Calculated properties

r²SCAN predicts that Sc₄ZrN₅ (space group I4/m) has an E_f of -2.17 eV per atom. HSE06 predicts that ScInSiO5 (space group Pnma) has an E_f of -2.68 eV per atom. HSEsol gives Li2Ba2Mg2Al2GeSiN8 (space group P-4) an E_f of -1.05 eV per atom. r²SCAN gives ScCuAl₂ (space group Fm3̄m) an E_f of -0.20 eV per atom.